Simulation summary

formula, space group, case, measured, functional, theoretical min. direct gap [eV]
Mg4ZrN4, "P-43m, No. 215", -, -, TPSS, 2.775
layered LiCoO2, "R-3m, No. 166", -, -, GW (G0W0 from PBE), 1.907
Li4TiO4, "Cmcm, No. 63", [001]–[010] shear strain: +6.75%, -, HSE06, 6.429
AuScCl4, "C2/m, No. 12", at 6 GPa, -, HSE06, 2.134
cubic BaZrO3, "Pm-3m, No. 221", "uniaxial strain ∥ [111]: +2.4%, transverse dimensions constant", "unstrained BaZrO3 (cubic perovskite, Pm-3m): smallest direct gap 5.3 eV (Γ-Γ)", LDA, 3.232
MgCdZn2Se4, "Pm, No. 6", -, -, PBEsol, 1.067
ScGaO3, "P63/mmc, No. 194", (11-20) in-plane biaxial strain of -2.4%, -, HSE06, 5.070
Ga7PAs6, R3, -, -, r2SCAN+D3(BJ), 1.273